formula  theory  remark  result
Immm LiC(101) on Pnma Sb2Se3(100)  r2SCAN+rVV10 with HSE06 band edges  -  valence band offset E_v(LiC) − E_v(Sb2Se3) -0.730 eV; conduction band offset E_c(LiC) − E_c(Sb2Se3) 2.57 eV
interface between Na and InGaP2(110)  r2SCAN with HSE06 band edges  this method failed a lab check: a barrier's change between two contacts on one III–V crystal; this method failed a lab check: a barrier's change between two nitrides or other such compounds on Si or Ge  n-type barrier height 0.553 eV; p-type barrier height 1.18 eV
Cc Cu2SiSe3(010) on top of Pnma YF3(010)  r2SCAN+rVV10  -  work of separation (WoS) 0.319 J/m2; minimum distance across the interface d_min 1.65 Å; interfacial dipole 0.639 eV
P63/mmc Zr(10-10) on P63/mmc Mg(10-10), fit 2  r2SCAN+rVV10  -  work of separation (WoS) 2.29 J/m2; minimum distance across the interface d_min 3.02 Å; ΔΦ (Zr relative to Mg) 0.214 eV
Pm-3m CuAu3(110) on top of F-43m SiGe(110)  r2SCAN+rVV10  -  minimum distance across the interface d_min 2.43 Å; interfacial dipole -0.0792 eV
MgCl2/Bi2Te3 van der Waals heterostructure  r2SCAN+rVV10 with HSE06 band edges  -  conduction band offset E_c(MgCl2) − E_c(Bi2Te3) 3.24 eV
Pnma Sb2Se3(100) on F-43m CdS(110)  r2SCAN+rVV10  -  work of separation (WoS) 0.357 J/m2; minimum distance across the interface d_min 3.01 Å; interfacial dipole -0.562 eV
In0.8125Ga0.1875As0.8125Sb0.1875/InAs heterojunction, coherently strained to (001)-oriented Al0.875Ga0.125Sb  HSE06 with spin–orbit coupling  -  conduction band offset E_c(InAs) − E_c(In0.8125Ga0.1875As0.8125Sb0.1875) -0.0374 eV; valence band offset E_v(In0.8125Ga0.1875As0.8125Sb0.1875) − E_v(InAs) 0.150 eV; computed band gap E_g of In0.8125Ga0.1875As0.8125Sb0.1875 0.0743 eV; computed band gap E_g of InAs 0.187 eV
P-4m2 AlInP2(100) [zincblende (110)] on Pnma SrTa2O6(001), fit 4  r2SCAN+rVV10  -  work of separation (WoS) 0.794 J/m2; minimum distance across the interface d_min 1.83 Å; interfacial dipole 1.49 eV
Fm-3m Au(111) on top of P6/mmm LaGa2(0001)  r2SCAN+rVV10  -  work of separation (WoS) 2.78 J/m2; minimum distance across the interface d_min 2.93 Å; ΔΦ (Au relative to LaGa2) 1.80 eV
film of Fm-3m KCl(100) on P4_2/mnm GeO2(100)  r2SCAN+rVV10 with HSE06 band edges  -  valence band offset E_v(KCl) − E_v(GeO2) 1.83 eV; conduction band offset E_c(KCl) − E_c(GeO2) 4.68 eV
HfN(100)/monolayer Bi2Te3 contact  r2SCAN+rVV10 with HSE06 band edges  this method failed a lab check: a barrier's change between two contacts, against spectra  p-type barrier height 1.72 eV
Pnnm InS(101) on P63mc AlN(0001)A  r2SCAN+rVV10 with HSE06 band edges  -  valence band offset E_v(InS) − E_v(AlN) 1.47 eV; conduction band offset E_c(InS) − E_c(AlN) -2.28 eV
amorphous Al0.5Si0.5O1.5N0.17 on GaN  r²SCAN  a learned potential made the glass  density ρ of the insulating film 2.47 g/cm^3; insulator ε_∞ 2.43
I4_1/amd TiO2(112) on top of Pm-3m SrTiO3(100)  r2SCAN+rVV10  -  work of separation (WoS) 1.53 J/m2; minimum distance across the interface d_min 1.84 Å; interfacial dipole 1.26 eV
Os(0001) on Al2O3(100) (β-gallia structure)  r2SCAN+rVV10  -  interfacial spacing d 2.38 Å